Simulation summary

compound	symmetry	case	functional	remark	specific surface energy [J/m2]
(1 1 4)-oriented tetragonal LiBa₈Ag₇Te₈F₈ surface	I4̄m2	-	r2SCAN+rVV10	-	0.63
SrPd4Si2	P42/mnm	(100) surface	r²SCAN	-	1.09
(1 0 0)-oriented monoclinic Li₂SnSe₃ surface	Cc	-	r2SCAN+rVV10	-	0.39
(1 0 0)-oriented monoclinic As₂TeSe₂ surface	C2/m	-	r²SCAN	-	0.07
Y2InN	P63/mmc	(10-10) surface	r²SCAN	-	0.98
V5Si3N	P63/mcm	(21-32) surface	r²SCAN	-	2.49
(0 1 0)-oriented triclinic Ba₄AuSn₁₁O₁₆ surface	P1	-	r²SCAN	-	0.34
(0 1 5)-oriented orthorhombic Sr₂NiGa surface	Amm2	spin-restricted	r²SCAN	-	0.55
(1 0 0)-oriented tetragonal Y₄GeSe₃ surface	I4/mmm	-	GGA-PBEsol	-	0.68
(101̄1)-oriented rhombohedral AgGaAl₂ surface	R3̄m	-	r²SCAN	-	0.72
(1 0 1)-oriented orthorhombic Co₃Al₂B₂ surface	Cmmm	-	r²SCAN	-	1.80
(1 1 1̄)-oriented monoclinic NiTeO₄ surface	P2₁/c	-	r²SCAN	-	1.03
(0 1 1)-oriented monoclinic Li₂HgSnSe₄ surface	Pc	-	r2SCAN+rVV10	-	0.34
(1 1 0)-oriented tetragonal Tl₂MgSnS₄ surface	I4̄2m	-	r²SCAN	may be polar	0.62
Cu2BeGeTe4	I-4	(114) surface	r2SCAN+rVV10	may be polar	0.61
(1 0 2)-oriented tetragonal Ce₂CdSb₄ surface	P4̄m2	-	r2SCAN+rVV10	-	0.91
(101̄2)-oriented hexagonal BaGa₂O₄ surface	P6₃	-	r²SCAN	-	1.19
(0 0 1)-oriented monoclinic Cd₂Sn₂SbP₃ surface	C2	alt. termination	r2SCAN+rVV10	-	0.69
(1 0 0)-oriented monoclinic K₂Dy₄Cu₄Se₉ surface	C2/m	-	r²SCAN	-	0.44
(0 1 0)-oriented monoclinic PbZrO₄ surface	P2/c	-	r2SCAN+rVV10	-	1.20
(1 2 1)-oriented orthorhombic NbNi₄ surface	Imma	spin-restricted	r²SCAN	-	2.39
Ba2LaBiO6	C2/m	(111) surface	r2SCAN+rVV10	-	1.08
(1 1 0)-oriented orthorhombic Ag₂HgGeSe₃S surface	Pmn2₁	-	r2SCAN+rVV10	perhaps lowered by a distortion	0.26
(1 1 2)-oriented orthorhombic La₆PtAg₅ surface	Cmmm	-	r²SCAN	-	0.84
KGd(CO3)2	P3m1	(01-11) surface	r²SCAN	perhaps lowered by a distortion	0.45
(011̄5)-oriented rhombohedral PbTiS₂ surface	R3̄m	-	r²SCAN	-	0.43
(0 0 1)-oriented orthorhombic Nb₄GaC₂ surface	Cmcm	-	r²SCAN	-	2.37
Ca2Ga3	Fdd2	(120) surface	r²SCAN	-	0.86
(0001)-oriented rhombohedral MgIn₂Te₄ surface	R3̄m	-	r2SCAN+rVV10	-	0.12
V6GeSi	Pm-3	(321) surface	r²SCAN	-	2.50
Fe4Co	I4/m	(501) surface	r²SCAN	-	2.78
(112̄6)-oriented rhombohedral Ti₂NbMo₂ surface	R3̄m	-	r²SCAN	-	2.58